{"compound": "Nb2Ru3Ag", "space_group": "R-3m, no. 166", "method": "PET-OMat-S (machine-learned potential)", "Voigt–Reuss–Hill shear modulus [GPa]": 78.11, "Young's modulus (Voigt–Reuss–Hill average) [GPa]": 208.9, "elastic tensor component C11 [GPa]": 336.2, "elastic tensor component C12 [GPa]": 191.0, "elastic tensor component C13 [GPa]": 139.1, "elastic tensor component C33 [GPa]": 323.7}